[MACE-MPA-0 (machine-learned potential)] Zr3Ga in Pm-3n, #223: cell volume per atom = 20 Å^3/atom
[SevenNet-0+D3(BJ) (machine-learned potential)] Na2CdSiSe2Te2 in C2, #5, with the lattice vectors of Ag2CdSiSe2Te2: lowest optical-branch frequency at the BZ center (negative for an imaginary mode) = 10.11 cm^-1